When gaseous c-C5H10 (name: cyclopentane) is calculated with binary-encounter-Bethe (BEB) theory on Hartree-Fock orbitals with an ωB97M-V threshold (remark: not checked against measurements), the total electron-impact ionization cross section at 100 eV is 12.5 Å², the total electron-impact ionization cross section at 200 eV is 9.92 Å², the total electron-impact ionization cross section at 500 eV is 5.80 Å² and the total electron-impact ionization cross section at 1000 eV is 3.51 Å².

We ran RPBE//r2SCAN+rVV10 on an inhibitor layer of chlorotrimethylsilane (bound by SiMe3Cl → SiC3H9* + Cl*) on bare Mo(110) (1.54 nm² cell) (remark: r2SCAN+rVV10 missed its lab check on layers' densities and losses; its electronic state is in doubt) and found that its stepwise reaction energy per added molecule for a coverage increase from 0 to 0.7 molecules/nm² is -0.72 eV, its stepwise reaction energy per added molecule for a coverage increase from 0.7 to 1.3 molecules/nm² is -0.95 eV, its stepwise reaction energy per added molecule for a coverage increase from 1.3 to 2 molecules/nm² is -0.36 eV and its stepwise reaction energy per added molecule for a coverage increase from 2 to 2.6 molecules/nm² is 1.57 eV.

We ran B3LYP-D4/C-PCM on the second transition state in the aqueous oxidation of the Si-H bond of Si(SiH3)2(OH)-H (a cluster model of silicon) by peracetic acid (3 further explicit waters, etchant at 1 mol/L, multistep oxidation; at this point: 2 H transfers) and found that its Si–H distance to the leaving group is 1.485 Å and its modulus of the imaginary frequency ω$_{i}$ is 380 cm^-1.

We ran RPBE//r2SCAN+rVV10 on the etch step (*O)2Si(OH)2 + H3PO4(g) → (*O)Si(OH)2(OPO(OH)2) + *OH (H3PO4 breaking the Si-O back bond) on hydroxylated (0001) surface of α-quartz SiO$_{2}$ with 9.7 geminal Si-OH groups per nm² (1.44 nm² slab model) (remark: r2SCAN+rVV10 missed its lab check on barriers) and found that its reaction barrier measured from the adsorbed initial state is 2.36 eV, its ΔE$_{TS}$ vs. isolated reactants is 2.00 eV and its reverse barrier is 0.91 eV.

When a surface Cu atom (bonded to 9 Cu, and to I and Sn of the adsorbate; level with the adsorbate-free surface's top heavy atom; one of 2 alike) beside reacted SnI4 (split into I2Sn (on Cu) and 2 × I (on Cu)) on bare Cu(111) surface (θ = 1.14 nm⁻²) is calculated with r2SCAN on r2SCAN+rVV10 geometries (remark: other products may be lower), the atoms-in-molecules (AIM) charge on Cu in the ground state is 0.01 e and the Bader charge on core-ionised Cu, counting the hole's positive charge is 0.52 e.

When C solute atom in the Σ7 (321)/[$\bar{1}$11] symmetric tilt GB in face-centred cubic Rh (one impurity atom per 0.81 nm²) is calculated with RPBE (remark: the same calculation in r2SCAN missed its lab check), the solute binding energy at the most stable site relative to an interstitial site in bulk Rh, negative if bound is -0.36 eV.

We ran optB86b-vdW on r2SCAN geometries on a zinc-for-aluminum substitution in NiAl (Pm$\bar{3}$m) (remark: not checked against measurements) and found that its dissolution energy of Zn with elemental bulk Zn and Al as reference states is 0.79 eV.

We ran r2SCAN+rVV10 on a Co atom (bonded to H and 2 C, and to 2 Si and Ti of the surface) of intact adsorbed CoCp2 on clean C54-TiSi$_{2}$(001) (θ = 0.64 nm⁻²) (remark: the thin slab distorts; the surface is metastable, as it has a lower form; partly dissociated, with a bond stretched by over 18%) and found that its height above the topmost non-hydrogen atom of the adsorbate-free surface is 1.5 Å.

We ran r2SCAN on r2SCAN+rVV10 geometries on the reaction Si-N + NH3 → Si-NH2 + H-N of one molecule with one Si-N bond in amorphous hydrogenated silicon-rich nitride (SiN:H) with 13 atomic percent hydrogen (simulation cell Si$_{52}$N$_{56}$H$_{16}$) (at one 1.83 Å bond picked for a low product, with the attacked Si bonded to 3 N and 1 Si, and the leaving N to 3 Si at angles of 114° and 125° to the bond) (remark: the same calculation in r2SCAN+rVV10 missed its lab check on reaction energies; the glass is a bond-switching model) and found that its energy of the product minus that of the free molecule plus the empty glass is -0.54 eV.

We ran HSE06 on the O vacancy in Mo(110)/a-Al$_{2}$O$_{3}$/Mo(110) with Δn_O = +6.2 nm⁻² (interface 2, a-Al$_{2}$O$_{3}$ side, 3.9 Å from the electrode's surface plane, site bonded to 3 Al, 8.9×10¹³ /cm²) (remark: one site in one model; includes a wider rearrangement of the stack; not checked against measurements) and found that its formation energy at the Fermi energy of the electrode, using the O$_{2}$ molecule as the chemical potential reference is 5.34 eV, its energy cost of moving oxygen from this site to an interstitial site deep in the electrode (negative when favourable) is 4.65 eV and its energy to move O from this site to the nearer interface (negative if favorable) is 1.44 eV.

We ran HSE06 on r2SCAN geometries on a Ga atom (bonded to 5 O; 3.84 Å from the defect) at an O vacancy holding one H (charge +1; as H on metal; the missing O was bonded to 2 In, 1 Ga and 1 Zn; nearest metals In at 2.1 Å, In at 2.2 Å, Ga at 2.2 Å, Zn at 2.6 Å and Zn at 3.6 Å) in amorphous In-Ga-Zn-O (In:Ga:Zn = 1:3:2) (remark: such values missed their lab check; a learned potential made the glass) and found that its C_Q(⁷¹Ga) is -12.2 MHz.

When As on Ta's site in ferroelectric LiTaO3 (R3c) (in the growth that favours it most, with chemical potentials relative to the elements of -0.26 eV for As and -6.03 eV for Ta) is calculated with r2SCAN with HSE06 band edges + a polaron self-interaction correction (remark: not checked against measurements), the formation energy (charge +1, Fermi level at VBM) is 0.08 eV.

When the reaction Si-C + H2O → Si-OH + H-C of one molecule with one Si-C bond in hydrogenated amorphous silicon carbonitride (SiCN:H) with 39% H (modelled as Si36N22C28H54) (at one 1.89 Å bond picked as typical, with the attacked Si bonded to 3 N and 1 C, and the leaving C to 2 H and 2 Si at angles of 107°, 110° and 115° to the bond, in the product) is calculated with r2SCAN+rVV10 (remark: the glass is a bond-switching model), the Si–C distance (attacked atom to leaving atom) is 3.31 Å, the Si···O separation of the attacked centre and the guest molecule's O is 1.65 Å, the O–H distance (O from the molecule, H the transferred atom) is 2.36 Å and the d(C_leaving–H_transferred) is 1.09 Å.

We ran r²SCAN on a threefold-coordinated Si atom (Si_3≡Si•) near the interface of Al$_{2}$O$_{3}$/SiO$_{2}$ on Si(001) (distance from interface 1 0.5 Å, within Si, upper (001) face adjoining SiO$_{2}$) (remark: one site in one model; the same calculation in HSE06 failed its lab check) and found that its thermodynamic charge-state transition energy (0/-1) from the top of the silicon valence band is 0.55 eV.

When the reaction O-[C3H9Si]* + Hf(NMe2)4 → O-Hf(NMe2)3* + [C3H9Si]NMe2 (Hf(NMe2)4 = tetrakis(dimethylamido)hafnium) at a full inhibitor layer of (dimethylamino)trimethylsilane (bound by SiMe3(NMe2) + H* → SiC3H9* + C2H7N; 2.5 per nm²), less one molecule per cell, on amorphous HfO2 with 6.7 OH per nm² (1.19 nm² cell) is calculated with HSE06-D3(BJ)//r2SCAN+rVV10 (remark: not checked against measurements; from a constrained structure, not a true saddle; one patch of a glass that a learned potential made; other bonds change too), the saddle-point energy relative to the isolated reactants is 0.51 eV and the energy barrier with respect to the adsorbed state is 1.76 eV.

When As_In at the inversion domain boundary with the IDB* structure on the (10$\bar{1}$0) plane in InN (P6$_{3}$mc) (net charge 0 e) is calculated with r²SCAN (remark: not checked against measurements), the segregation energy at the site closest to the fault plane (negative = bound) is 0.016 eV and the E$_{seg}$ at the most stable site near the fault, negative for binding is -0.212 eV.

We ran transition-state theory on rev-vdW-DF2//r2SCAN+rVV10 (no better than guessing on published processes) on the initial uptake of MoCl5 after the inhibitor 3-hexyne (100 Pa; a full layer wherever it stays) on pair of bare Mo(110) and, as its reference, amorphous HfO$_{2}$ with 6.7 OH/nm² (gas-phase precursor at a pressure of 10 Pa) (remark: this method missed its lab check on sticking probabilities; first steps on ideal surfaces, not a film's selectivity; one patch of a glass that a learned potential made; the limits are for a further step that takes 1 s or no time; this approach missed its lab check on selectivity; uptake on HfO2 may be too high; uptake on Mo(110) is rough) and found that its lower limit of log10 of the uptake-rate ratio Mo(110)/HfO$_{2}$ at 250 °C is -3.0, its lower limit of log10 of the uptake-rate ratio Mo(110)/HfO$_{2}$ at 400 °C is -6.3, its lower limit of log10 of the uptake-rate ratio Mo(110)/HfO$_{2}$ at 550 °C is -8.5, its upper limit of the common logarithm of the uptake rate on Mo(110) divided by that on HfO$_{2}$, 250 °C is -0.1, its upper limit of the common logarithm of the uptake rate on Mo(110) divided by that on HfO$_{2}$, 400 °C is -0.8 and its upper limit of the common logarithm of the uptake rate on Mo(110) divided by that on HfO$_{2}$, 550 °C is -1.4.

We ran scalar-relativistic r2SCAN on an isolated system of one neutral magnesium atom and one neutral copper atom (lowest electronic state found, classical scattering, repulsive part of the potential, vs. center-of-mass energy) (remark: not checked against measurements) and found that its elastic momentum-transfer cross section Q$_{m}$ at 100 eV is 2.81 Å², its elastic momentum-transfer cross section Q$_{m}$ at 300 eV is 1.67 Å², its elastic momentum-transfer cross section Q$_{m}$ at 1000 eV is 0.800 Å² and its elastic momentum-transfer cross section Q$_{m}$ at 3000 eV is 0.367 Å².

When an O atom (neighbours Ga at 1.82 Å (which has 4 O), Ga at 1.84 Å (4 O), Zn at 2.12 Å (4 O); 2.24 Å from the defect) at an O vacancy (charge +2; the missing O was bonded to 1 Ga and 3 Zn; nearest metals Zn at 1.9 Å, Zn at 2.4 Å, Ga at 2.8 Å, Zn at 3.0 Å and Zn at 3.1 Å) in amorphous In-Ga-Zn-O (In:Ga:Zn = 1:3:6) (1 eV broadening, energies calibrated against the measured ZnO peak) is calculated with LAK with a full core hole on r2SCAN geometries (remark: not checked against measurements; a learned potential made the glass), the O K-edge XAS peak cross-section (1st of 4 peaks) is 0.90 Mb, the O K-edge XAS peak cross-section (peak 2 of 4) is 0.88 Mb, the maximum cross-section of the 3rd of 4 peaks in the O K-edge absorption spectrum is 0.90 Mb and the absolute height of the 4th of 4 oxygen K-edge XAS peaks is 0.42 Mb.

When L12 NbZn$_{3}$ (grain-boundary-free, perfectly rough surfaces (p = 0), orientationally averaged) is calculated with PBEsol + a Boltzmann size-effect model (remark: not checked against measurements; its bulk resistivity comes from a calculation that missed its lab check), the 295 K resistivity of a square nanowire, 5 nm × 5 nm cross-section is 39.3 micro-ohm cm, the 295 K resistivity of a square nanowire, 10 nm × 10 nm cross-section is 24.8 micro-ohm cm, the 295 K resistivity of a square nanowire, 20 nm × 20 nm cross-section is 17.5 micro-ohm cm and the 295 K resistivity of a square nanowire, 50 nm × 50 nm cross-section is 13.2 micro-ohm cm.

When monoclinic (P21/c) Hf$_{0.5}$Zr$_{0.5}$O$_{2}$ with Ta on 3.12% of cation sites and N on 1.56% of anion sites (fully relaxed, single Zr$_{16}$Hf$_{15}$TaO$_{63}$N SQS) is calculated with HSE06 (remark: not checked against measurements), the calculated electronic band gap (counting any defect levels) is 5.08 eV.

We ran HSE06 on a Si dangling bond back-bonded to three Si atoms near the HfSiO$_{4}$/Si(001) interface (0.5 Å into the Si from interface 2, the lower (001) face of Si against HfSiO4, total charge +1, reaction: Si-H + H in a bond of the channel → bare Si + H2) (remark: one path at one site in one model; the H2 is bound to the site; this method missed its lab check) and found that its relative energy of the initial configuration (zero: isolated neutral dangling bond + gaseous H$_{2}$ + hole at the top of the Si valence band) is -0.37 eV, its ΔE$_{TS}$ relative to a lone neutral dangling bond, H$_{2}$ gas and a hole at E$_{v}$ of Si is 0.37 eV and its final-state energy minus the summed energies of the lone neutral dangling bond, gas-phase H$_{2}$ and a hole at the Si valence band edge is -0.18 eV.

We ran r²SCAN on an aluminum vacancy defect in Al$_{3}$Ti (I4/mmm) (TiAl3 prototype, Pearson symbol tI8) (remark: not checked against measurements) and found that its activation volume of migration along the c axis is 3.2 Å^3, its effective attempt frequency from the Vineyard formula, c direction is 12 THz and its absolute value of the imaginary vibrational frequency at the transition state for the jump along the c axis is 4.8 THz.

We ran HSE06 on a vacancy of In next to interstitial H in InGaZnO4 (P2/m) (Ga and Zn ordered in rows, charge -1, spin 1/2, on the In site with 6 O at a mean 2.19 Å, about Cs symmetry, nucleus: Ga with 5 O at 1.87 to 2.20 Å, 4.63 Å from the atom with the most spin, mean of 2 alike) and found that its e²qQ/h for ⁶⁹Ga is -8.00 MHz, its η$_{Q}$ is 0.47 and its Voronoi spin population of the atom is 0.000 electrons.